Calculated properties

According to HSE06, the H–F complex (H(i)–F(O)) in HfZrO4 in Pc, No. 7 (on the O site with 1 Hf + 2 Zr neighbours at a mean 2.11 Å, net spin 1 μB at charge +1 and 0 μB at charge 0, in a metastable form at charge +1) (remark: one charge is never the lowest (negative U); the host also self-traps holes; such barriers missed their lab check, and real ones can be far lower) has a classical thermal barrier for hole capture from the 1D configuration-coordinate model, starting charge state 0 of 0.04 eV and a Marcus activation energy for hole capture by the defect in charge state 0 of 0.01 eV.

According to DD-r²SCAN, Cr on Ti's site in rutile TiO2 in P42/mnm (net spin 2 μB at charge 0 and 3 μB at charge -1) (remark: depends on the cell's size; such barriers missed their lab check, and real ones can be far lower) has a classical barrier to electron trapping by the defect in charge state 0, from configuration-coordinate curves of 0.47 eV and a ΔE_b for e⁻ capture (Marcus), initial charge state 0 of 0.58 eV.

According to DD-r²SCAN, the H–As complex (H(i)–As(Si)) in 4H-SiC in P63mc, No. 186 (on the quasi-cubic site of Si, net spin 0 μB at charge +2 and 1 μB at charge +1, in a metastable form at charge +2) (remark: one charge is never the lowest (negative U); the pair isn't bound at some charges; one vibration describes it poorly; such barriers missed their lab check, and real ones can be far lower) has a classical thermal barrier for hole capture from the 1D configuration-coordinate model, starting charge state +1 of 0.25 eV.

At the r²SCAN level, Re substituting for Al (ReAl) in sapphire (Al2O3) (net spin 1 μB at charge -3 and 0 μB at charge -4) (remark: one charge is never the lowest (negative U); an unsure charge correction; such barriers missed their lab check, and real ones can be far lower) shows a classical barrier to electron trapping by the defect in charge state -3, from configuration-coordinate curves of 0.02 eV and a ΔE_b for e⁻ capture (Marcus), initial charge state -3 of 0.01 eV.